Calculations on NiAl(110) / cubic 3C-SiC(111) (Si-terminated) coincidence interface containing interstitial B (most stable solute position, Γ = 1/1.16 atoms/nm², 10:14 interface supercell, twisted by 10.9°, SiC lattice strained 1.4% and -0.6%) with r2SCAN (remark: an idealized interface, with no sites tried inside the SiC) yield a solute-to-nearest-C distance for the B solute of 1.67 Å, a solute-to-nearest-Ni distance for the B solute of 2.00 Å, a solute-to-nearest-Si distance for the B solute of 2.05 Å, a solute-to-nearest-Al distance for the B solute of 2.22 Å, a Bader charge of the boron solute of -0.37 e and a boron solute atomic volume from Voronoi analysis of 8.7 Å^3.